- interstitial H in amorphous InGaZnO4, 168-atom sample no. 5, Fermi level at the conduction band minimum, against ½H2: DFT-HSE06 (remark: a learned potential made the glass; the activation energy is too high, to judge by measurements) ΔEf(min) + ΔEm(long-range) for charge state +1 0.33 eV